Simulation summary

| Crystal | Space group | Case | Theory | Remark | Ratio of the island's greatest width to its least | Share of the island's perimeter (taken by the step along [010]) [%] | Share of the island's perimeter (taken by the step along [011]) [%] |
|---|---|---|---|---|---|---|---|
| Pt | Fm-3m, no. 225 | large monolayer-high island on the (100) surface, unreconstructed, Wulff shape at 0 K from the step along [010] and the step along [011] | DFT (PBEsol) | the same calculation in r2SCAN+rVV10 missed its lab check; not converged with the slab's thickness or the k-mesh; sensitive to numerical error, as the lowest step costs so little | 1.41 | 0.0 | 100 |